DFT results

We ran r²SCAN on La₂MnVO₆ in P2₁/c and found that its magnetization M is 0.60 μB per atom.
We ran r²SCAN on NaLiTe in Pnma and found that its magnetization M is 0.00 μB per atom.
We ran r²SCAN on Mo₂CoBe₃ in P6₃/mmc and found that its magnetization M is 0.00 μB per atom.
When LaTiN₂F in Imm2 is calculated with r²SCANh, the magnetization M is 0.00 μB per atom.
We ran r²SCAN+rVV10 on rubidium hexaiodostannate in Fm3̄m and found that its magnetization M is 0.00 μB per atom.
When NaB2PO6 in P21 is calculated with r²SCAN, the magnetization M is 0.00 μB per atom.
We ran r²SCAN on Na₂MnH₂O in P2₁/c and found that its magnetization M is 0.00 μB per atom.
When Al₂SeS₂ in C2/c is calculated with HSE06, the magnetization M is 0.00 μB per atom.
When Cs2Nb2O3N2 in C2/m is calculated with r²SCAN, the magnetization M is 0.00 μB per atom.
We ran r²SCAN+rVV10 on cesium metavanadate in Pm3̄m and found that its magnetization M is 0.00 μB per atom.
When rubidium tungstate in C2/m is calculated with r²SCAN, the magnetization M is 0.00 μB per atom.
We ran r²SCAN+rVV10 on KBaNb₂Se₆ in Cm and found that its magnetization M is 0.00 μB per atom.
When TlFeO(OH)₃ in P1 is calculated with r²SCAN+U+rVV10, the magnetization M is 0.00 μB per atom.
We ran r²SCAN+rVV10 on Li₂MgBr₄ in I4̄2m and found that its magnetization M is 0.00 μB per atom.
When CoAs in Pnma is calculated with r²SCAN, the magnetization M is 0.17 μB per atom.
We ran r²SCAN+rVV10 on LuAlCl₆ in C2/c and found that its magnetization M is 0.00 μB per atom.